compound & symmetry & functional & result \\
\hline
cubic CsNbN$_{2}$ & Fd-3m, No. 227 & DFT-r2SCAN & mean Cs Bader volume 35.1 Å^3; mean Nb Bader volume 12.1 Å^3; mean N Bader volume 20.3 Å^3 \\
orthorhombic Zr$_{2}$PdN & Cmcm, No. 63 & DFT-r2SCAN & mean Zr Bader volume 13.9 Å^3; mean Pd Bader volume 21.6 Å^3; mean N Bader volume 12.3 Å^3 \\
rhombohedral Ca$_{3}$PdPt$_{8}$ & R3m, No. 160 & DFT-r2SCAN & mean Ca Bader volume 12.4 Å^3; mean Pd Bader volume 18.9 Å^3; mean Pt Bader volume 20.1 Å^3 \\
CuAu2Te4 & C2/m & DFT-r2SCAN & mean Cu Bader volume 12.5 Å^3; mean Au Bader volume 22.4 Å^3; mean Te Bader volume 28.4 Å^3 \\
rhombohedral IrPt$_{2}$Au & R-3m, No. 166 & DFT-r2SCAN & mean Ir Bader volume 14.7 Å^3; mean Pt Bader volume 15.6 Å^3; mean Au Bader volume 16.1 Å^3 \\
orthorhombic Mg$_{8}$RuIn$_{2}$ & Immm, No. 71 & DFT-r2SCAN & mean Mg Bader volume 8.2 Å^3; mean Ru Bader volume 64.9 Å^3; mean In Bader volume 51.2 Å^3 \\
HfTaN3 & Pnma & DFT-r2SCAN & mean Hf Bader volume 9.9 Å^3; mean Ta Bader volume 9.5 Å^3; mean N Bader volume 11.1 Å^3 \\
MgMnRh4Ga2 & P4/mmm & DFT-r2SCAN & mean Mg Bader volume 4.8 Å^3; mean Mn Bader volume 9.9 Å^3; mean Rh Bader volume 18.0 Å^3; mean Ga Bader volume 11.7 Å^3 \\
monoclinic Ba$_{2}$Ag$_{2}$Zn$_{3}$ & C2/m, No. 12 & DFT-r2SCAN & mean Ba Bader volume 31.2 Å^3; mean Ag Bader volume 29.4 Å^3; mean Zn Bader volume 23.3 Å^3 \\
rhombohedral Mg$_{2}$Au$_{4}$InSn & R-3m, No. 166 & DFT-r2SCAN & mean Mg Bader volume 6.0 Å^3; mean Au Bader volume 25.8 Å^3; mean In Bader volume 17.1 Å^3; mean Sn Bader volume 19.9 Å^3 \\
monoclinic K$_{3}$YSb$_{2}$Se$_{6}$ & C2/m, No. 12 & r2SCAN+rVV10 & mean K Bader volume 21.4 Å^3; mean Y Bader volume 15.5 Å^3; mean Sb Bader volume 22.3 Å^3; mean Se Bader volume 36.8 Å^3 \\
tetragonal Hf$_{4}$AuIn & P4/mmm, No. 123 & DFT-r2SCAN & mean Hf Bader volume 18.6 Å^3; mean Au Bader volume 24.2 Å^3; mean In Bader volume 26.6 Å^3 \\
tetragonal Fe$_{4}$CoB$_{2}$P & I4/mcm, No. 140 & DFT-r2SCAN & mean Fe Bader volume 9.5 Å^3; mean Co Bader volume 9.0 Å^3; mean B Bader volume 7.7 Å^3; mean P Bader volume 13.4 Å^3 \\
SrP15 & P-1 & r2SCAN+rVV10 & mean Sr Bader volume 19.8 Å^3; mean P Bader volume 21.3 Å^3 \\
cubic MnTeSe & F-43m, No. 216 & DFT-r2SCAN & mean Mn Bader volume 11.2 Å^3; mean Te Bader volume 33.6 Å^3; mean Se Bader volume 29.4 Å^3 \\
orthorhombic Zr$_{2}$Co$_{2}$Al & Cmmm, No. 65 & DFT-r2SCAN & mean Zr Bader volume 15.0 Å^3; mean Co Bader volume 18.5 Å^3; mean Al Bader volume 15.9 Å^3 \\
tetragonal ZrNbAs & I4/mmm, No. 139 & DFT-r2SCAN & mean Zr Bader volume 15.7 Å^3; mean Nb Bader volume 16.3 Å^3; mean As Bader volume 23.4 Å^3 \\
Sc2VCo2 & C2/c & DFT-r2SCAN & mean Sc Bader volume 11.6 Å^3; mean V Bader volume 15.6 Å^3; mean Co Bader volume 20.4 Å^3 \\
YBiS & P4/nmm & r2SCAN+rVV10 & mean Y Bader volume 16.0 Å^3; mean Bi Bader volume 41.0 Å^3; mean S Bader volume 29.2 Å^3 \\
RbNaRuO3 & C2/c & DFT-r2SCAN & mean Rb Bader volume 23.4 Å^3; mean Na Bader volume 8.5 Å^3; mean Ru Bader volume 13.1 Å^3; mean O Bader volume 15.1 Å^3 \\
TlFe(PO4)2 & C2/m & r2SCAN+U & mean Tl Bader volume 15.4 Å^3; mean Fe Bader volume 7.5 Å^3; mean P Bader volume 2.8 Å^3; mean O Bader volume 14.4 Å^3 \\
monoclinic Ca$_{2}$N$_{2}$Br & C2/c, No. 15 & DFT-r2SCAN & mean Ca Bader volume 13.1 Å^3; mean N Bader volume 14.8 Å^3; mean Br Bader volume 34.5 Å^3 \\
Cs2TlSc3F12 & R-3m & DFT-r2SCAN & mean Cs Bader volume 40.1 Å^3; mean Tl Bader volume 28.5 Å^3; mean Sc Bader volume 8.1 Å^3; mean F Bader volume 16.9 Å^3 \\
orthorhombic CaSc$_{3}$Se$_{4}$ & Cmmm, No. 65 & DFT-r2SCAN & mean Ca Bader volume 12.8 Å^3; mean Sc Bader volume 11.9 Å^3; mean Se Bader volume 30.9 Å^3 \\
BiAtBr4 & C2/c & r2SCAN+rVV10 & mean Bi Bader volume 22.0 Å^3; mean At Bader volume 46.7 Å^3; mean Br Bader volume 37.1 Å^3 \\
orthorhombic YSc$_{3}$Al$_{4}$ & Pmma, No. 51 & DFT-r2SCAN & mean Y Bader volume 17.2 Å^3; mean Sc Bader volume 13.0 Å^3; mean Al Bader volume 26.5 Å^3 \\
Sr2Ir3As4 & Fmmm & DFT-r2SCAN & mean Sr Bader volume 18.7 Å^3; mean Ir Bader volume 20.2 Å^3; mean As Bader volume 23.7 Å^3 \\
La6Pd2Ga & Immm & DFT-r2SCAN & mean La Bader volume 29.8 Å^3; mean Pd Bader volume 29.2 Å^3; mean Ga Bader volume 36.2 Å^3 \\
tetragonal ordered Ba$_{0.8}$Sr$_{0.2}$Ag & P4/mmm, No. 123 & DFT-r2SCAN & mean Ba Bader volume 30.2 Å^3; mean Sr Bader volume 21.6 Å^3; mean Ag Bader volume 37.7 Å^3 \\
tetragonal ScTi$_{3}$Sb$_{2}$ & I4mm, No. 107 & DFT-r2SCAN & mean Sc Bader volume 12.2 Å^3; mean Ti Bader volume 14.2 Å^3; mean Sb Bader volume 32.8 Å^3 \\
cubic AcGaO$_{3}$ & Pm-3m, No. 221 & DFT-r2SCAN & mean Ga Bader volume 6.5 Å^3; mean Ac Bader volume 19.6 Å^3; mean O Bader volume 11.7 Å^3 \\
Ti12CuSn3 & Pmmm & DFT-r2SCAN & mean Ti Bader volume 14.3 Å^3; mean Cu Bader volume 22.1 Å^3; mean Sn Bader volume 28.3 Å^3 \\